First-principles data

At the r²SCAN+U level, TaVO4 in I41md shows a VB effective density of states at 300 K of 6.1e+20 cm^-3, a valence-band separation E_v1 − E_v2 within the VBM spin channel of 0.00 eV and an absolute energy difference between the majority- and minority-spin VBMs of 1.53 eV.
At the r²SCAN+U level, TiNbO4 (titanium niobium oxide) in Cmmm, no. 65 shows a partial DOS of Ti 3d states at E_F per eV and Ti atom of 0.53, a partial DOS of Nb 4d states at E_F per eV and Nb atom of 0.72 and a partial DOS of O 2p states at E_F per eV and O atom of 0.056.
According to r2SCAN, ScCu2Au intermetallic in I4/mmm, no. 139 has an imaginary part of the dielectric constant due to interband transitions at 0.5 eV of 26, an imaginary part of the dielectric constant due to interband transitions at 0.75 eV of 25, an imaginary part of the dielectric constant due to interband transitions at 1 eV of 19, an imaginary part of the dielectric constant due to interband transitions at 1.25 eV of 21, an imaginary part of the dielectric constant due to interband transitions at 1.5 eV of 20 and an imaginary part of the dielectric constant due to interband transitions at 2 eV of 12.
According to r2SCAN, Mg2AlSbO6 in R3 has an Al 3p PDOS per atom integrated over occupied states of 0.7, a centroid of the occupied Al 3p PDOS (E_VBM = 0) of -3.60 eV, a Sb 5s PDOS per atom integrated over occupied states of 0.7, a centroid of the occupied Sb 5s PDOS (E_VBM = 0) of -7.75 eV, a Sb 5p PDOS per atom integrated over occupied states of 1.1 and a centroid of the occupied Sb 5p PDOS (E_VBM = 0) of -4.42 eV.